Computed values

compound & space group & case & theory & γ_surf [J/m^2] \\
\hline
YCo2Si2 & No. 139 & (001) slab, spin-paired calculation & r2SCAN & 1.8 \\